HSE06 hybrid DFT run on BiMoF6 (R-3) finished: calculated largest spacing between adjacent energy levels near the Fermi level = 3.458 eV, calculated HOMO-LUMO gap = 3.458 eV, largest on-site spin moment = 2.014 Bohr magnetons
PBEsol+D3(BJ) run on Ga6Te5Se (Cm), sheet, 2 layers finished: calculated smallest direct gap = 1.287 eV
r2SCAN meta-GGA run on Ti5Te4(101) surface (I4/m), t_film = 10.3 Å finished: γ_surf = 1.19 J/m^2
GGA-PBEsol run on AlYCO (P63mc), Si-for-C substitution, 1 in every 8 substituted finished: energy of substitution = 1.36 eV
r2SCAN meta-GGA run on Cu4SiGeTe6 (Cm) finished: incompressibility = 57 GPa
HISS run on PtTeCl2, neutral Te-on-Pt antisite in a sheet, periodic cell with 32 atoms finished: calculated largest spacing between adjacent energy levels near the Fermi level = 2.586 eV, calculated HOMO-LUMO gap = 2.586 eV
HSE06 hybrid DFT run on CsH2N (P1), O substituting for N, 1 in 8 finished: calculated largest spacing between adjacent energy levels near the Fermi level = 2.384 eV, calculated HOMO-LUMO gap = 0.000 eV
AM05 run on Ti3Au2In (P4/mmm), neutral In interstitial, 24-atom cell (remark: doubtful) finished: total magnetic moment per cell = 2.657 Bohr magnetons
PBEsol+DMFT run on VHf3CN3 (Amm2), neutral N vacancy (next to 4 Hf and 2 V), periodic cell with 32 atoms finished: max. long-lived d moment (PM state) = 1.030 Bohr magnetons, highest instantaneous on-site magnetic moment of the d electrons = 2.018 Bohr magnetons
r2SCAN meta-GGA run on corundum-type Ti2O3 (R-3c), Cu substituting for Ti, 1 in 16 finished: unit-cell parameter a = 5.081 Å, c lattice constant = 13.82 Å, average nearest-neighbor distance at the 6-coordinate dopant site = 2.233 Å, relative variation of the volume per atom = -0.105 %
rev-vdW-DF2 run on GeCu2O4 (C2/c), S-for-O substitution, 1 in every 16 substituted (remark: doubtful: it includes the strain energy of another functional's geometry) finished: energy of substitution = 2.33 eV
r2SCAN meta-GGA run on Ru2CoNiAl4 (P4/mmm), neutral Co vacancy, 32-atom cell finished: mean radial displacement of the defect's first coordination shell (positive outward) = -0.008 Å, maximum host-atom displacement = 0.017 Å
GGA-PBEsol run on HgP2(001) surface (P43212), t_film = 9.8 Å finished: mean NN distance = 2.276 Å, distance between the top and bottom atomic planes of the slab = 7.679 Å, smallest interatomic separation = 2.176 Å
PET-OMat-S (machine-learned potential) run on PtNiSi2 (Pmn21) finished: heat of formation = -0.55 eV per atom
HSE06 hybrid DFT run on PdPt3Sr2Si4 (P-4m2), neutral Pd-on-Si antisite (site 1 of 3), periodic cell with 30 atoms finished: density of states N(E) averaged over approximately EF ± 0.4 eV = 0.413 states/eV per atom
SevenNet-0 (machine-learned potential) run on Cu3Ti3O (Fd-3m) finished: heat of formation = -0.88 eV per atom
GGA-PBEsol run on SnBe2SiSb3As (P1) finished: heat of formation = 0.03 eV per atom
GGA-PBEsol run on Ni6Nb2Ta5 (R-3m) finished: elastic stiffness c33 = 397.0 GPa, elastic stiffness c44 = 85.45 GPa, polycrystalline Poisson's ratio ν (Hill average) = 0.305, polycrystalline longitudinal sound velocity = 5.303 km s⁻¹, polycrystalline transverse sound velocity = 2.810 km s⁻¹, θD^el = 387.5 K
GGA-PBEsol run on ZrAl2PbO6 (R3), neutral Zr-on-Pb antisite, periodic cell with 70 atoms finished: total magnetic moment per cell = 2 Bohr magnetons, largest on-site spin moment = 0.370 Bohr magnetons
MACE-MPA-0 (machine-learned potential) run on Ni3Pt (P63/mmc) finished: heat of formation = -0.05 eV per atom
HSE12s run on GaZnTiZr (I-4m2), Sc-for-Zr substitution, 1 in every 8 substituted finished: density of states N(E) averaged over approximately EF ± 0.4 eV = 0.587 states/eV per atom
GGA-PBEsol run on Sc4PdZnGa2 (R-3m) finished: heat of formation = -0.66 eV per atom
r2SCAN meta-GGA run on monoclinic fergusonite lutetium niobate, In-for-Nb substitution, 1 in every 4 substituted finished: calculated largest spacing between adjacent energy levels near the Fermi level = 3.472 eV, calculated HOMO-LUMO gap = 0.271 eV
rev-vdW-DF2 run on Sn5Ca3GeP6 (Cm) finished: R at 589 nm = 46.86 %, refractive index n (λ = 589 nm) = 4.835, 589 nm extinction coefficient = 1.532, refractive index n (λ = 193 nm) = 0.607, 193 nm extinction coefficient = 2.006